Computed values

cyclo[CCCCHCH(O)CH]_ad + O_ad → cyclo[CCCCCH(O)CH]_ad + OH_ad on the (110) surface of Mo by harmonic transition-state theory on rev-vdW-DF2 (remark: this method missed its lab check on barriers) -> log10 of the forward reaction rate per site in s⁻¹ at unit coverages and 200 °C -3.7, log10 of the forward reaction rate per site in s⁻¹ at unit coverages and 300 °C -0.7, log10 of the forward reaction rate per site in s⁻¹ at unit coverages and 400 °C 1.3, log10 of the reverse rate constant in s⁻¹ at 300 °C, per site at unit coverages 7.3
reaction Ru(Me-amd)2(CO)2* + O* → Ru(Me-amd)(CO)2* + CH3NC(CH3)(O)NCH3* on Ru(10-15), Me-amd: N,N'-dimethylacetamidinate by harmonic transition-state theory on rev-vdW-DF2 (remark: this method missed its lab check on barriers; a much lower path may exist; only an estimate, as no saddle converged; further bonds break past the saddle) -> log10 of the forward reaction rate per site in s⁻¹ at unit coverages and 200 °C -13.1, log10 of the forward reaction rate per site in s⁻¹ at unit coverages and 300 °C -8.3, log10 of the forward reaction rate per site in s⁻¹ at unit coverages and 400 °C -4.9, log10 of the reverse rate constant in s⁻¹ at 300 °C, per site at unit coverages -10.6